Simulation summary

We ran rev-vdW-DF2 on AlH2(dmap) adsorbed on Al/Cu-terminated η2-CuAl(001) (axes b < c < a) (dmap: 1-dimethylamino-2-propoxide) and found that its closest Al(ads)–Cu(surf) contact is 2.60 angstrom, its nearest-neighbour distance from adsorbate Al to surface Al is 2.63 angstrom, its closest O(ads)–Al(surf) contact is 1.89 angstrom, its closest H(ads)–Al(surf) contact is 1.74 angstrom, its r_max(C–C), adsorbate-internal bonds is 1.53 angstrom and its d(Al–O) in the adsorbate is 1.89 angstrom.

We ran rev-vdW-DF2 on AlCl2 adsorbed on Al/Cu-terminated θ-CuAl2(101) and found that its closest Al(ads)–Cu(surf) contact is 2.36 angstrom, its nearest-neighbour distance from adsorbate Al to surface Al is 2.75 angstrom, its closest Cl(ads)–Al(surf) contact is 2.60 angstrom and its longest intra-adsorbate Al-Cl bond length is 2.24 angstrom.